When a (100) slab of InLaO (P4/nmm) (10.1 Å thick film) is calculated with GGA-PBEsol, the E_vac − EF is 2.35 eV.
We ran r²SCAN on the (010) surface of MnCoAlB2 (Amm2) (5.8 Å film) and found that its E_vac − EF is 4.84 eV.
When a (110) slab of AuZr3 (P4/mmm) (11.3 Å thick film) is calculated with LDA, the E_vac − EF is 4.06 eV.
When the (10-10) surface of BaIrRh2In4 (R-3m) (6.5 Å film) is calculated with r2SCAN+SOC, the E_vac − EF is 3.67 eV.
When a (101) slab of CuUSb2 (P4/nmm) (3.9 Å thick film) is calculated with LDA, the E_vac − EF is 4.52 eV.
We ran r²SCAN on a (010) slab of PdMn2Sc3Ge3 (Amm2) (22.5 Å thick film) (remark: not the ground state; doubtful) and found that its E_vac − EF is 3.38 eV.
When a (100) slab of Rh2MgCa2 (P4/mbm) (13.9 Å thick film) is calculated with GGA-PBEsol, the E_vac − EF is 3.00 eV.
We ran GGA-PBEsol on the (110) surface of ScZr4Ru5 (P4/mmm) (6.8 Å film) and found that its E_vac − EF is 4.43 eV.
When a (11-20) slab of BiSnIn2Au2 (R3m) (9.3 Å thick film) is calculated with HSEsol, the E_vac − EF is 4.30 eV.
When Cu substituting for Mn in a sheet of Ca2MnI6 (1 in 4) is calculated with GGA-PBEsol, the E_vac − EF is 5.86 eV.
When a (101) slab of BiCu3Ba2O6 (P4/mmm) (3.7 Å thick film) is calculated with r2SCAN+rVV10, the E_vac − EF is 3.79 eV.
We ran r²SCAN on the (001) surface of CaRu4Ge6 (I-42m) (9.1 Å film) and found that its E_vac − EF is 4.81 eV.
When a (10-10) slab of MoTaSi (P-62m) (17.9 Å thick film) is calculated with r²SCAN, the E_vac − EF is 4.47 eV.
We ran mBEEF on a (100) slab of MgCa2Sr2 (I4/mmm) (8.3 Å thick film) and found that its E_vac − EF is 2.72 eV.
When a (11-20) slab of Cu2Ni3Co (P3m1) (7.4 Å thick film) is calculated with HSE, the E_vac − EF is 4.17 eV.
We ran r²SCAN on the (100) surface of HfVGa (P4/nmm) (7.4 Å film) and found that its E_vac − EF is 3.90 eV.
We ran SCAN+rVV10 on a (11-20) slab of InNi2CoSb (P-6m2) (8.2 Å thick film) and found that its E_vac − EF is 4.61 eV.
When a (110) slab of AlCuCoTa (P4mm) (6.0 Å thick film) is calculated with r²SCAN, the E_vac − EF is 4.49 eV.
When a (11-20) slab of NiV2TiSi2 (R-3m) (7.4 Å thick film) is calculated with LDA, the E_vac − EF is 4.25 eV.
We ran HSEsol on a (11-20) slab of GaPtTi (P6_3/mmc) (8.7 Å thick film) and found that its E_vac − EF is 4.92 eV.
When a two-dimensional crystal of MoWNbSe6 (Cm) (2 layers thick) is calculated with rVV10, the E_vac − EF is 5.50 eV.
We ran r2SCAN+SOC on a (11-20) slab of SnHf4C2Se (P-6m2) (8.4 Å thick film) and found that its E_vac − EF is 3.70 eV.
When the (0001) surface of Ti6Bi2N (P-3m1) (9.6 Å film) is calculated with r²SCAN, the E_vac − EF is 3.94 eV.
When a (10-10) slab of Al6PdLa2 (P-3m1) (10.5 Å thick film) is calculated with TASK, the E_vac − EF is 2.61 eV.
We ran HSE on a (11-20) slab of AgNi2Co3 (P-6m2) (6.4 Å thick film) (remark: doubtful: the cells may be in different spin or electronic states, so their differences needn't come from the stated change) and found that its E_vac − EF is 4.05 eV.
We ran r²SCAN on a (110) slab of NiIr4W5 (P4/mmm) (5.8 Å thick film) and found that its E_vac − EF is 4.70 eV.
When a (100) slab of In3Ru (P4_2/mnm) (17.5 Å thick film) is calculated with HSE12s (remark: doubtful), the E_vac − EF is 3.87 eV.
When a (100) slab of CuAg7 (Cmmm) (19.4 Å thick film) is calculated with HSE, the E_vac − EF is 4.14 eV.
When the (110) surface of NiAlGe (F-43m) (9.9 Å film) is calculated with LDA, the E_vac − EF is 4.88 eV.
When a (11-20) slab of In2AuNi (P-3m1) (6.2 Å thick film) is calculated with HISS (remark: doubtful), the E_vac − EF is 4.35 eV.
We ran EV93 on the (001) surface of FePTe (P21/c) (13.7 Å film) and found that its E_vac − EF is 4.22 eV.
When the (11-20) surface of Fe2CoNi3 (P-3m1) (3.7 Å film) is calculated with HSE (remark: doubtful: the cells may be in different spin or electronic states, so their differences needn't come from the stated change), the E_vac − EF is 3.94 eV.